Calculated properties

PBE0 predicts that ordered BaSe$_{1.5}$S$_{0.5}$ in Pc (remark: doubtful: it includes the strain energy of another functional's geometry) has an alloy formation enthalpy from the C2/c parent compounds BaSe$_2$ and BaS$_2$ of 11.89 meV/atom.